Simulation summary

amorphous Al$_2$O$_3$ with 7.2 OH/nm², dicarbonyl(methylcyclopentadienyl)(nitrosyl)molybdenum adsorbed on a full inhibitor layer of (dimethylamino)trimethylsilane (bound by SiMe3(NMe2) + H* → SiC3H9* + C2H7N; 2.7 per nm²), 1.11 nm² periodic slab, gas held at 10 Pa / transition-state theory on HSE06-D3(BJ)//r2SCAN+rVV10 (remark: not checked against measurements; one patch of a glass that a learned potential made; the slab has a lower form; with estimated vibrations) / log10 of the equilibrium fractional coverage by the intact molecule, ignoring reactions (250 °C): -7.0
amorphous TiO2 with 4.1 OH per nm², tricarbonyl(trimethylenemethane)ruthenium adsorbed on a full inhibitor layer of 3-hexyne (bound by hexyne + H* → C6H11*; 2.7 per nm²), 1.46 nm² cell, gas at 10 Pa / transition-state theory on rev-vdW-DF2//r2SCAN+rVV10 (remark: not checked against measurements; one patch of a glass that a learned potential made; with estimated vibrations) / log10 of the equilibrium fractional coverage by the intact molecule, ignoring reactions (250 °C): -10.7
clean tungsten (110) surface, (cyclopentadienyl)tris(dimethylamido)hafnium adsorbed on a full inhibitor layer of butanethiol (bound by BuSH → C4H9* + S* + ½ H2; 2.7 per nm²), 1.48 nm² periodic slab, gas held at 10 Pa / transition-state theory on rev-vdW-DF2//r2SCAN+rVV10 (remark: not checked against measurements; with estimated vibrations) / log10 of the equilibrium fractional coverage by the intact molecule, ignoring reactions (250 °C): -8.3
hydroxylated monoclinic ZrO$_2$ ($\bar{1}$11) surface with a bridging OH density of 4.5 nm⁻², tricarbonyl(trimethylenemethane)ruthenium adsorbed on a full inhibitor layer of 3-hexyne (bound by hexyne + H* → C6H11*; 3.0 per nm²), 1.33 nm² periodic slab, gas held at 10 Pa / transition-state theory on ωB97M-V//r2SCAN+rVV10 (remark: not checked against measurements; with estimated vibrations) / log10 of the equilibrium fractional coverage by the intact molecule, ignoring reactions (250 °C): -9.5
clean ruthenium (0001) surface, tetrakis(dimethylamido)hafnium adsorbed on a full inhibitor layer of 1,2,4-triazole (bound by triazole → C2H3N3*; 3.8 per nm²), 1.57 nm² periodic slab, gas held at 10 Pa / transition-state theory on optB88-vdW//r2SCAN+rVV10 (remark: not checked against measurements; with estimated vibrations) / log10 of the equilibrium fractional coverage by the intact molecule, ignoring reactions (250 °C): -6.1
methylated amorphous SiO2 (a model of SiOCH), with 2.8 Si-CH3 and 1.4 OH per nm², SiH2I2 adsorbed, 1.45 nm² cell, gas at 10 Pa / transition-state theory on rev-vdW-DF2//r2SCAN+rVV10 (remark: not checked against measurements; one patch of a glass that a learned potential made; the slab may have a lower form) / log10 of the equilibrium fractional coverage by the intact molecule, ignoring reactions (250 °C): -8.6
clean molybdenum (110) surface, tetrakis(dimethylamido)molybdenum adsorbed, 1.12 nm² periodic slab, gas held at 10 Pa / transition-state theory on r2SCAN+rVV10 (remark: the adsorbed molecule has a nearly broken bond) / log10 of the equilibrium fractional coverage by the intact molecule, ignoring reactions (250 °C): 0.0
a-Si$_3$N$_4$ with 4.3 NH$_2$/nm² and 4.3 NH/nm², tetrakis(dimethylamido)titanium adsorbed on a full inhibitor layer of acetylacetone (enol) (bound by Hacac + NH2* → C5H7O2* + NH3; 3.4 per nm²), 1.16 nm² periodic slab, gas held at 10 Pa / transition-state theory on rev-vdW-DF2//r2SCAN+rVV10 (remark: not checked against measurements; one patch of a glass that a learned potential made; the slab has a lower form; with estimated vibrations) / log10 of the equilibrium fractional coverage by the intact molecule, ignoring reactions (250 °C): -9.4
bare TiN(100) surface, bis(ethylcyclopentadienyl)ruthenium adsorbed on a full inhibitor layer of hexamethyldisilazane (bound by SiMe3(NHSiMe3) → Si2C6H18N* + ½ H2; 1.7 per nm²), 1.78 nm² periodic slab, gas held at 10 Pa / transition-state theory on rev-vdW-DF2//r2SCAN+rVV10 (remark: not checked against measurements; its electronic state is in doubt; with estimated vibrations) / log10 of the equilibrium fractional coverage by the intact molecule, ignoring reactions (250 °C): -6.6
amorphous Ta$_2$O$_5$ with 4.7 OH/nm², Mo(CO)6 adsorbed, 1.27 nm² periodic slab, gas held at 10 Pa / transition-state theory on rev-vdW-DF2//r2SCAN+rVV10 (remark: not checked against measurements; one patch of a glass that a learned potential made; the slab has a lower form) / log10 of the equilibrium fractional coverage by the intact molecule, ignoring reactions (250 °C): -8.3
clean copper (111) surface, Hf(NO3)4 adsorbed, 0.88 nm² periodic slab, gas held at 10 Pa / transition-state theory on rev-vdW-DF2//r2SCAN+rVV10 (remark: this method missed its lab check on desorption; the adsorbed molecule has a nearly broken bond) / log10 of the equilibrium fractional coverage by the intact molecule, ignoring reactions (250 °C): -7.7
amorphous HfO$_2$ with 6.7 OH/nm², (cyclopentadienyl)trimethoxohafnium adsorbed on a full inhibitor layer of bis(dimethylamino)dimethylsilane (bound by SiMe2(NMe2)2 + H* → SiC4H12N* + C2H7N; 1.7 per nm²), 1.19 nm² periodic slab, gas held at 10 Pa / transition-state theory on r2SCAN+rVV10 (remark: not checked against measurements; one patch of a glass that a learned potential made; with estimated vibrations) / log10 of the equilibrium fractional coverage by the intact molecule, ignoring reactions (250 °C): -7.1
AlN(0001) with 3/4 ML NH$_2$ and 1/4 ML NH$_3$ on the top-layer Al atoms, MoF6 adsorbed, 1.00 nm² periodic slab, gas held at 10 Pa / transition-state theory on ωB97M-V//r2SCAN+rVV10 (remark: not checked against measurements; includes a surface proton's move; the polar slab has an unscreened field) / log10 of the equilibrium fractional coverage by the intact molecule, ignoring reactions (250 °C): -1.8
Cu2O(100) with 5.6 bridging OH per nm² (a model of copper's native oxide), tetrakis(dimethylamido)hafnium adsorbed on a full inhibitor layer of aniline (bound by aniline + OH* → C6H6N* + H2O; 4.2 per nm²), 1.43 nm² cell, gas at 10 Pa / transition-state theory on HSE06-D3(BJ)//r2SCAN+rVV10 (remark: not checked against measurements; with estimated vibrations) / log10 of the equilibrium fractional coverage by the intact molecule, ignoring reactions (250 °C): -8.8